formula & symmetry & case & method & remark & smallest-magnitude principal component of A(²⁷Al) [MHz] & ²⁷Al principal hyperfine constant A$_{ii}$ (middle in magnitude) [MHz] & principal ²⁷Al hyperfine coupling of largest magnitude [MHz] \\
\hline
wurtzite AlN & P63mc & Ti on Al's site next to interstitial H, charge -1, spin 1/2, about Cs symmetry, nucleus: Al with 4 N at 1.85 to 1.91 Å, 3.25 Å from the atom with the most spin, mean of 2 alike & DFT-HSE06 & the isotropic part lacks core polarization & 2.05 & 2.80 & 4.09 \\
monoclinic hafnium oxide & - & W$_\text{Hf}$-Al$_\text{Hf}$ pair, charge -2, spin 3/2, about C1 symmetry, nucleus: Al with 6 O at 1.86 to 2.18 Å, part of the defect, 3.79 Å from the atom with the most spin & DFT-HSE06 & the isotropic part lacks core polarization & 5.45 & 5.54 & 6.97 \\
sapphire (alumina) & - & Zr$_\text{Al}$-La$_\text{Al}$ pair, charge 0, spin 1/2, about C3 symmetry, nucleus: Al with 6 O at 1.84 to 2.01 Å, 3.56 Å from the atom with the most spin, mean of 3 alike & DFT-HSE06 & the isotropic part lacks core polarization & 2.91 & 3.01 & 4.59 \\
β-Ga2O3 & C2/m & Al on Ga's site next to Be on Ga's site, charge 0, spin 1/2, on the Ga site with 4 O at a mean 1.84 Å and the Ga site with 6 O at a mean 2.00 Å, about C1 symmetry, nucleus: Al with 6 O at 1.88 to 2.00 Å, part of the defect, 4.68 Å from the atom with the most spin & DFT-HSE06 & the isotropic part lacks core polarization & -0.19 & -0.25 & 0.34 \\
alpha-quartz silica & - & K$_\text{i}$-Al$_\text{Si}$ pair, charge +1, spin 1/2, about C1 symmetry, nucleus: Al with 4 O at 1.68 to 1.79 Å, part of the defect, 1.79 Å from the atom with the most spin & DFT-HSE06 & HSE06, which gave the structure, may spread the hole too far; the isotropic part lacks core polarization & -27.7 & -28.5 & -29.6 \\
4H-silicon carbide & - & B$_\text{C}$-Al$_\text{Si}$ pair, 4H polytype, charge -1, spin 1/2, on the hexagonal site of Si and the quasi-cubic site of C, about Cs symmetry, nucleus: Al with 3 C at 1.96 Å and 1 B at 2.12 Å, part of the defect, 2.12 Å from the atom with the most spin & DFT-HSE06 & the isotropic part lacks core polarization & 43.0 & 43.1 & 129 \\
rock-salt magnesium oxide & - & V$_\text{Mg}$-Al$_\text{Mg}$ pair, charge 0, spin 1/2, about Cs symmetry, nucleus: Al with 6 O at 1.91 to 2.06 Å, part of the defect, 3.58 Å from the atom with the most spin & DFT-HSE06 & HSE06, which gave the structure, may spread the hole too far; its structure isn't quite that of the measured centre; the isotropic part lacks core polarization & -0.23 & -1.32 & -1.34 \\